At the r2SCAN level, an O atom (bonded to 2 In, 1 Ga and 1 Zn; 2.66 Å from the defect) at interstitial H (charge -1; as H on metal; nearest metals Ga at 1.6 Å, Zn at 1.8 Å, Zn at 2.5 Å, Ga at 2.6 Å and Zn at 2.7 Å) in amorphous InGaZnO4 (cooled at 3 K/ps) (remark: such values missed their lab check; a learned potential made the glass; usually not the lowest form at this charge; the sign means little, as η is near 1) shows a C_Q (e²qQ/h) of ¹⁷O of -1.31 MHz and an electric field gradient asymmetry parameter of 0.98.